Simulation summary

The Pb$_\text{Al}$ defect in Al$_{2}$Ca$_{3}$P$_{4}$ (C2/c) (substitution level 1/8) was studied in r2SCAN, where its ΔE$_{sub}$ equals 3.1 eV.

Within PBEsol, the Ga$_\text{Cd}$ defect in CdY$_{2}$Ge$_{2}$ (P4/mbm) (substitution level 1/6) is found to have a ΔE$_{sub}$ of 0.0 eV.

Within LDA, the Pt$_\text{Ir}$ defect in IrMgP (P2$_{1}$/c) (substitution level 1/8) (remark: doubtful: it includes the strain energy of another functional's geometry) is found to have a ΔE$_{sub}$ of 0.0 eV.

Within LDA, the Bi$_\text{Se}$ defect (site 2 of 3) in beta-Ga$_{2}$Se$_{3}$ (Cc) (substitution level 1/30) (remark: doubtful: it includes the strain energy of another functional's geometry) is found to have a ΔE$_{sub}$ of 1.8 eV.

The Co$_\text{Cu}$ defect in CuLaO$_{2}$ (P6$_{3}$/mmc) (substitution level 1/8) was studied in PBEsol, where its ΔE$_{sub}$ equals 0.8 eV.

Within WC, the Zn$_\text{Pd}$ defect (next to 6 Ag, 2 In and 3 Ni) in In$_{2}$AgNiPd (P3m1) (substitution level 1/6) (remark: doubtful: it includes the strain energy of another functional's geometry) is found to have a ΔE$_{sub}$ of 0.1 eV.

The Pd$_\text{Au}$ defect in AuCoIr$_{2}$La$_{6}$ (R3) (substitution level 1/4) was studied in AM05 (remark: doubtful: it includes the strain energy of another functional's geometry), where its ΔE$_{sub}$ equals -0.1 eV.

The Ge$_\text{In}$ defect in InPt$_{7}$ (Fm-3m) (substitution level 1/4) was studied in HSE06, where its ΔE$_{sub}$ equals 0.5 eV.

Within LDA, the In$_\text{Si}$ defect in SiSb$_{4}$Te$_{7}$ (P-3m1) (substitution level 1/4) (remark: doubtful: it includes the strain energy of another functional's geometry) is found to have a ΔE$_{sub}$ of -0.9 eV.

The Cl$_\text{Se}$ defect (site 2 of 4) in ordered In$_{0.5}$Ga$_{0.5}$Se (P-6m2) (substitution level 1/24) was studied in vdW-DF2 (remark: doubtful), where its ΔE$_{sub}$ equals 0.0 eV.

The Pt$_\text{Sn}$ defect in stannite SnZnAg$_{2}$S$_{4}$ (substitution level 1/4) was studied in LDA (remark: doubtful: it includes the strain energy of another functional's geometry), where its ΔE$_{sub}$ equals 2.0 eV.

Within HSE06, the W$_\text{V}$ defect in V$_{2}$Bi$_{4}$O$_{11}$ (P-1) (substitution level 1/4) is found to have a ΔE$_{sub}$ of 1.7 eV.

Sn substituting for Bi in Cs4Au2AsBi (Amm2) (1 in 4) was studied in r2SCAN+D3(BJ)-ATM (remark: doubtful: it includes the strain energy of another functional's geometry), where its ΔE$_{sub}$ equals 0.8 eV.

Within HSE06, the Hf$_\text{La}$ defect (site 1 of 2) in PtLa$_{6}$Se$_{5}$ (C2/m) (substitution level 1/18) is found to have a ΔE$_{sub}$ of 2.6 eV.

The Al$_\text{Zn}$ defect (site 5 of 6) in Zn$_{6}$MgTe$_{7}$ (R3m) (substitution level 1/18) was studied in MACE-MPA-0 (machine-learned potential), where its ΔE$_{sub}$ equals 0.5 eV.

Within HSE06, the Mn$_\text{S}$ defect (site 1 of 3) in TiS$_{3}$ (P2$_{1}$/m) (substitution level 1/24) (remark: doubtful: it includes the strain energy of another functional's geometry) is found to have a ΔE$_{sub}$ of 0.2 eV.

Within r2SCAN, Cu substituting for Si in La2Ni2GeSi (P4mm) (1 in 4) is found to have a ΔE$_{sub}$ of 1.7 eV.

Within PBEsol, the Li$_\text{Si}$ defect in D03 Mn$_{3}$Si (substitution level 1/8) (remark: doubtful) is found to have a ΔE$_{sub}$ of 3.0 eV.

Se substituting for Cl (next to 3 K, 1 Rb and 2 Tl) in RbK2TlCl4 (P2/m) (1 in 16) was studied in r2SCAN, where its ΔE$_{sub}$ equals 3.0 eV.

Within rev-vdW-DF2, Hg substituting for Ga (site 1 of 2) in In2GaSb3 (P3m1) (1 in 8) (remark: doubtful: it includes the strain energy of another functional's geometry) is found to have a ΔE$_{sub}$ of 0.7 eV.

The Ta$_\text{W}$ defect in Al$_{5}$W (C2/c) (substitution level 1/6) was studied in r2SCAN+SOC (remark: doubtful: it includes the strain energy of another functional's geometry), where its ΔE$_{sub}$ equals -0.5 eV.

The S$_\text{Sb}$ defect in Au$_{2}$Ca$_{2}$PSb (P3m1) (substitution level 1/9) was studied in HSE06 (remark: doubtful), where its ΔE$_{sub}$ equals 0.1 eV.

Within PBEsol, the N$_\text{O}$ defect (site 1 of 3) in Fe$_{4}$Sr$_{4}$O$_{11}$ (Cmmm) (substitution level 1/22) (remark: not the ground state; doubtful: the cell isn't fully relaxed) is found to have a ΔE$_{sub}$ of 2.9 eV.

Within r2SCAN, Ca substituting for Y (8-fold site) in LaY3Ag2 (P4/mmm) (1 in 12) is found to have a ΔE$_{sub}$ of 0.0 eV.